Simulation summary

crystal	space group	method	surface formation energy calculated within the random-phase approximation (RPA) [J m⁻²]
TaNb8Ge	R-3m	RPA on RPBE's orbitals, for r²SCAN's lowest face	2.25